First-principles data

compound & symmetry & case & functional & energy relative to the Cm ordering with 54% unlike pairs [meV/atom] \\
\hline
ordered InP0.375Sb0.625 & Cm & Cm order with 29% unlike pairs & PET-OMat-S (machine-learned potential) & 9.036 \\